At the hybrid DFT (HSE06) level, Cu substituting for Zn in K2ZnBr4 [P21/m] (12.5% Cu) shows a theoretical largest gap near E_F of 2.958 eV, a theoretical ε(lowest unoccupied) − ε(highest occupied) of 1.961 eV, a total spin magnetic moment of the cell of 1 Bohr magnetons and a maximum local spin moment of 0.624 Bohr magnetons.